{"compound": "tetragonal RhAcN", "space_group": "P4/mmm, tetragonal", "system": "element: H", "method": "r2SCAN", "calculated band gap after filling with hydrogen [eV]": 0.00}